With r²SCAN, we obtain for Y4SiO8 in C2/m, #12 (at 1.5 GPa) a longest Y bond length in the first coordination shell of 2.510 Å and a relative volume variation of -1.008 %. With HSE, we obtain for Y2C3N6 in C2/m, #12 (+2% uniaxial strain along [010]) a longest Y bond length in the first coordination shell of 2.489 Å and an average lateral strain of -0.433 %.